## Th2N2Se (P6_3/mmc)
r2SCAN shifted to the HSE06 gap results
refractive index at long wavelengths: 2.64
electronic permittivity: 6.97
refractive index at 589 nm: 2.79
birefringence at long wavelengths: 0.039
birefringence at 589 nm: 0.048
onset of direct absorption at 1 per μm: 2.92 eV

## Ca3PdAs2 (Pnma)
r2SCAN shifted to the HSE06 gap results
refractive index at long wavelengths: 3.39
electronic permittivity: 11.5
refractive index at 589 nm: 3.57
birefringence at long wavelengths: 0.243
birefringence at 589 nm: 0.399
onset of direct absorption at 1 per μm: 0.70 eV

## Rb3LiPu2O9 (P-3m1)
r2SCAN shifted to the HSE06 gap results
refractive index at long wavelengths: 2.23
electronic permittivity: 4.96
refractive index at 589 nm: 2.41
birefringence at long wavelengths: 0.020
birefringence at 589 nm: 0.034
onset of direct absorption at 1 per μm: 2.74 eV

## RbBaCuCl4 (P2_1/m)
r2SCAN+rVV10 shifted to the HSE06 gap results
refractive index at long wavelengths: 1.73
electronic permittivity: 2.99
refractive index at 589 nm: 1.75
birefringence at long wavelengths: 0.040
birefringence at 589 nm: 0.045
Abbe number: 41

## Rb2NpCl6 (Fm-3m)
r2SCAN+rVV10 shifted to the HSE06 gap results
refractive index at long wavelengths: 1.71
electronic permittivity: 2.92
refractive index at 589 nm: 1.74
Abbe number: 38
onset of direct absorption at 1 per μm: 3.79 eV
calculated onset above band gap: 0.20 eV

## RaAlH5 (Pna2_1)
r2SCAN shifted to the HSE06 gap results
refractive index at long wavelengths: 2.01
electronic permittivity: 4.04
refractive index at 589 nm: 2.07
birefringence at long wavelengths: 0.018
birefringence at 589 nm: 0.019
Abbe number: 22

## Ba(BF4)2 (R-3m)
r2SCAN shifted to the HSE06 gap results
refractive index at long wavelengths: 1.41
electronic permittivity: 1.99
refractive index at 589 nm: 1.41
birefringence at long wavelengths: 0.004
birefringence at 589 nm: 0.004
Abbe number: 130

## CuCmS2 (P2_1/c)
r2SCAN shifted to the HSE06 gap results
refractive index at long wavelengths: 2.88
electronic permittivity: 8.29
refractive index at 589 nm: 3.25
birefringence at long wavelengths: 0.092
birefringence at 589 nm: 0.194
onset of direct absorption at 1 per μm: 2.24 eV

## CsMn(PO4)2 (C2/m)
r2SCAN+U shifted to the HSE06 gap results
refractive index at long wavelengths: 3.71
electronic permittivity: 13.7
refractive index at 589 nm: 1.87
birefringence at long wavelengths: 2.946
birefringence at 589 nm: 0.382
onset of direct absorption at 1 per μm: 0.29 eV

## CsKB8O12F2 (P321)
r2SCAN shifted to the HSE06 gap results
refractive index at long wavelengths: 1.53
electronic permittivity: 2.35
refractive index at 589 nm: 1.54
birefringence at long wavelengths: 0.086
birefringence at 589 nm: 0.089
Abbe number: 86

## C17H14ClNO5 (P-1)
r2SCAN+rVV10 shifted to the HSE06 gap results
refractive index at long wavelengths: 1.74
electronic permittivity: 3.03
refractive index at 589 nm: 1.79
birefringence at long wavelengths: 0.320
birefringence at 589 nm: 0.359
Abbe number: 21

## Na3Li3CrBr8 (C2/m)
r2SCAN+U+rVV10 shifted to the HSE06 gap results
refractive index at long wavelengths: 1.75
electronic permittivity: 3.05
refractive index at 589 nm: 1.78
birefringence at long wavelengths: 0.024
birefringence at 589 nm: 0.023
Abbe number: 22

## RbHoSe2 (R-3m)
r2SCAN+rVV10 shifted to the HSE06 gap results
refractive index at long wavelengths: 2.26
electronic permittivity: 5.10
refractive index at 589 nm: 2.39
birefringence at long wavelengths: 0.100
birefringence at 589 nm: 0.137
Abbe number: 12

## K2U3N6 (C2/m)
r2SCAN shifted to the HSE06 gap results
refractive index at long wavelengths: 2.32
electronic permittivity: 5.37
refractive index at 589 nm: 2.47
birefringence at long wavelengths: 0.531
birefringence at 589 nm: 0.656
onset of direct absorption at 1 per μm: 2.68 eV

## Na3Ag(CO3)2 (C2/m)
r2SCAN shifted to the HSE06 gap results
refractive index at long wavelengths: 1.62
electronic permittivity: 2.63
refractive index at 589 nm: 1.64
birefringence at long wavelengths: 0.167
birefringence at 589 nm: 0.179
Abbe number: 51

## In2PoSe2 (I41md)
r2SCAN+rVV10 shifted to the HSE06 gap results
refractive index at long wavelengths: 2.65
electronic permittivity: 7.00
refractive index at 589 nm: 3.00
birefringence at long wavelengths: 0.041
birefringence at 589 nm: 0.006
onset of direct absorption at 1 per μm: 1.86 eV

## C4H8N2O5 (Pnma)
r2SCAN+rVV10 shifted to the HSE06 gap results
refractive index at long wavelengths: 1.63
electronic permittivity: 2.64
refractive index at 589 nm: 1.65
birefringence at long wavelengths: 0.276
birefringence at 589 nm: 0.295
Abbe number: 44

## Cs6Cd2O5 (Cm)
r2SCAN+rVV10 shifted to the HSE06 gap results
refractive index at long wavelengths: 1.90
electronic permittivity: 3.60
refractive index at 589 nm: 1.98
birefringence at long wavelengths: 0.101
birefringence at 589 nm: 0.149
Abbe number: 12

## Cr2VO5 (I4_1/amd)
r2SCAN+U shifted to the HSE06 gap results
refractive index at long wavelengths: 2.29
electronic permittivity: 5.24
refractive index at 589 nm: 2.47
birefringence at long wavelengths: 0.238
birefringence at 589 nm: 0.354
onset of direct absorption at 1 per μm: 2.81 eV

## BiInSe3 (Pnma)
r2SCAN shifted to the HSE06 gap with spin–orbit coupling results
refractive index at long wavelengths: 3.44
electronic permittivity: 11.8
refractive index at 589 nm: 4.45
birefringence at long wavelengths: 0.244
birefringence at 589 nm: 0.377
onset of direct absorption at 1 per μm: 1.56 eV

## KNp(SO4)2 (P-1)
r2SCAN shifted to the HSE06 gap results
refractive index at long wavelengths: 1.68
electronic permittivity: 2.81
refractive index at 589 nm: 1.69
birefringence at long wavelengths: 0.034
birefringence at 589 nm: 0.035
Abbe number: 67

## La2ZrN2S2 (I4/mmm)
r2SCAN shifted to the HSE06 gap results
refractive index at long wavelengths: 2.76
electronic permittivity: 7.60
refractive index at 589 nm: 2.93
birefringence at long wavelengths: 0.053
birefringence at 589 nm: 0.137
onset of direct absorption at 1 per μm: 1.67 eV

## LiIO4 (P2_1/c)
r2SCAN shifted to the HSE06 gap results
refractive index at long wavelengths: 1.77
electronic permittivity: 3.13
refractive index at 589 nm: 1.81
birefringence at long wavelengths: 0.015
birefringence at 589 nm: 0.019
Abbe number: 28

## SiHTe (C2/m)
r2SCAN+rVV10 shifted to the HSE06 gap results
refractive index at long wavelengths: 2.32
electronic permittivity: 5.40
refractive index at 589 nm: 2.50
birefringence at long wavelengths: 0.624
birefringence at 589 nm: 0.761
onset of direct absorption at 1 per μm: 2.80 eV

## AgBiSnTe3 (P21/m)
r2SCAN+rVV10 shifted to the HSE06 gap results
refractive index at long wavelengths: 4.90
electronic permittivity: 24.0
refractive index at 589 nm: 4.49
birefringence at long wavelengths: 1.019
birefringence at 589 nm: 1.215
onset of direct absorption at 1 per μm: 1.15 eV

## CaMg2MnS4 (I4/mmm)
r2SCAN shifted to the HSE06 gap results
refractive index at long wavelengths: 2.30
electronic permittivity: 5.27
refractive index at 589 nm: 2.39
birefringence at long wavelengths: 0.027
birefringence at 589 nm: 0.040
Abbe number: 19

## CaMg6MnO8 (P4/mmm)
r2SCAN+U shifted to the HSE06 gap results
refractive index at long wavelengths: 1.78
electronic permittivity: 3.17
refractive index at 589 nm: 1.81
birefringence at long wavelengths: 0.013
birefringence at 589 nm: 0.015
Abbe number: 46

## SbSe2 (Cm)
r2SCAN+rVV10 shifted to the HSE06 gap results
refractive index at long wavelengths: 3.79
electronic permittivity: 14.4
refractive index at 589 nm: 4.65
birefringence at long wavelengths: 0.509
birefringence at 589 nm: 0.861
onset of direct absorption at 1 per μm: 1.30 eV

## Tl2MoOF5 (I4mm)
r2SCAN+U+rVV10 shifted to the HSE06 gap results
refractive index at long wavelengths: 1.86
electronic permittivity: 3.46
refractive index at 589 nm: 1.90
birefringence at long wavelengths: 0.136
birefringence at 589 nm: 0.151
Abbe number: 26

## Fr4HgBi2 (R-3m)
r2SCAN shifted to the HSE06 gap with spin–orbit coupling results
refractive index at long wavelengths: 2.69
electronic permittivity: 7.24
refractive index at 589 nm: 3.21
birefringence at long wavelengths: 0.586
birefringence at 589 nm: 1.260
onset of direct absorption at 1 per μm: 1.08 eV

## C3H4FeO5 (Pc)
r2SCAN+U+rVV10 shifted to the HSE06 gap results
refractive index at long wavelengths: 1.63
electronic permittivity: 2.66
refractive index at 589 nm: 1.66
birefringence at long wavelengths: 0.147
birefringence at 589 nm: 0.173
Abbe number: 24

## KNaSi2O5 (P2_1/c)
r2SCAN shifted to the HSE06 gap results
refractive index at long wavelengths: 1.54
electronic permittivity: 2.37
refractive index at 589 nm: 1.55
birefringence at long wavelengths: 0.011
birefringence at 589 nm: 0.011
Abbe number: 74